Computed values

ordered GeS$_{0.25}$Se$_{0.75}$ in Pm, no. 6, -2.4% biaxial (001) strain at constant perpendicular cell length
functional: LDA
remark: doubtful: the gap is so narrow that the bands may be inverted
electron effective mass: 0.19 m₀

ScBN2 in Aem2
functional: r2SCAN+rVV10
ρ$_{calc}$: 3.573 g/cc
mean nearest-neighbour distance: 1.601 Å
unit-cell edge length a: 6.635 Å
unit-cell edge length b: 5.028 Å
unit-cell edge length c: 4.669 Å
mean bond length between the Sc site and its 3 nearest neighbours: 2.136 Å

ordered Ga$_{0.75}$In$_{0.25}$N in P$\bar{4}$3m, no. 215
functional: GFN1-xTB (tight binding)
B$_0$: 93 GPa

PdPtGaAl in P4mm
functional: PBEsol
formation energy from the elements: -0.74 eV/atom